Calculated properties

V₂Al (P4₂/mnm), biaxial ε_∥ = -3.6%, (001) plane by r2SCAN -> volume 13 Å³/atom
Pt₂NCl (P4₂), biaxial ε_∥ = +1%, (001) plane by PBE -> calculated band gap 0.0 eV
HfSnS₂Se₂ (Pm), at 3 GPa by PBE+D3(BJ) -> lattice constant a 5.655 Å, lattice constant b 3.655 Å, lattice constant c 6.418 Å, density 6.502 g/cm³, mean distance to the nearest neighbour 2.573 Å, shortest distance from Se to its first shell of neighbours 2.662 Å
spinel Mg₂VO₄, magnetic ordering: ferromagnetic by PBE+U (remark: doubtful: the average over energy may be far from the value at the Fermi level itself, and can even change the other way) -> density of states within about 0.4 eV of the Fermi level 0.333 states/eV per atom